Compound; Space group; Case; Theory; Remark; Result
FeMoNi2P2; Amm2; (001) in-plane biaxial strain of +1%; SevenNet-0 (machine-learned potential); -; "energy difference ΔE with respect to the unstrained lattice 1.694 meV/atom; average in-plane stress (tensile positive) 2.348 GPa"
Be; P63/mmc; +0.8% biaxial strain in the (0001) plane; PET-MAD-S 1.6 (machine-learned potential); -; "energy difference ΔE with respect to the unstrained lattice 1.015 meV/atom; average in-plane stress (tensile positive) 2.535 GPa"
Fe3Ni2Pd; C2/m; (001) in-plane biaxial strain of +2%; PET-OMat-S (machine-learned potential); -; "energy difference ΔE with respect to the unstrained lattice 7.782 meV/atom; average in-plane stress (tensile positive) 5.003 GPa"
Nb2CN; Imm2; +3% biaxial strain in the (010) plane, other dimensions held; PET-MAD-S 1.6 (machine-learned potential); -; "energy difference ΔE with respect to the unstrained lattice 36.41 meV/atom; average in-plane stress (tensile positive) 16.55 GPa"
barium iron tantalate; P4/mmm; uniaxial [100] strain of -1.2%; MACE-MPA-0 (machine-learned potential); not the ground state; "energy difference ΔE with respect to the unstrained lattice 1.396 meV/atom; stress along the uniaxial loading direction (positive for tension) -2.717 GPa"
BiGeSbTe4; -; 2D form, both in-plane lattice constants changed by +2.4%; PBE; -; "energy difference ΔE with respect to the unstrained lattice 7.656 meV/atom; avg. in-plane σ2D (tension > 0) 2.239 N/m"
AlBN2; P3m1; +3% biaxial strain in the (0001) plane, other dimensions held; PET-OMat-S (machine-learned potential); -; "energy difference ΔE with respect to the unstrained lattice 26.12 meV/atom; average in-plane stress (tensile positive) 15.72 GPa"
HfTiO4; Cm; +1% biaxial strain in the (010) plane; r2SCAN; -; "energy difference ΔE with respect to the unstrained lattice 2.599 meV/atom; average in-plane stress (tensile positive) 3.356 GPa"